{"formula": "tetragonal PrPt2B2C", "sg": "No. 139", "xc": "r²SCAN+rVV10", "volume [Å³ per atom]": 13}
{"formula": "monoclinic Pb2Cu(BO3)2", "sg": "No. 12", "xc": "r²SCAN+rVV10", "volume [Å³ per atom]": 12}